DFT results

r²SCAN run on an extra C atom in amorphous Ti35Al15N50, mean over cells (remark: not checked against measurements; the glass itself settled at a saddle, which makes this unsure; a most stable site has a host atom moved to another place, and a lower one may have been missed; a site's energy may be too low, if the glass itself settled; an unconverged hop may be higher; the glass itself settled at a site, which makes this unsure; a learned potential made the glass) finished: ZPE correction to ED = -0.02 eV
r²SCAN run on one oxygen atom introduced into the amorphous Ti42C17N41 structure, results from individual cells averaged (remark: not checked against measurements; a most stable site has a host atom moved to another place, and a lower one may have been missed; an unconverged hop may be higher; a cell of the glass isn't fully settled; the settled glass's own saddles weren't calculated, which makes the barrier unsure; a learned potential made the glass) finished: ZPE correction to ED = -0.01 eV
r²SCAN run on one fluorine atom introduced into the amorphous TiN structure, results from individual cells averaged (remark: not checked against measurements; the glass itself settled at a site, which makes this unsure; a most stable site has a host atom moved to another place, and a lower one may have been missed; a cell of the glass isn't fully settled; the settled glass's own saddles weren't calculated, which makes the barrier unsure; a learned potential made the glass) finished: ZPE correction to ED = 0.01 eV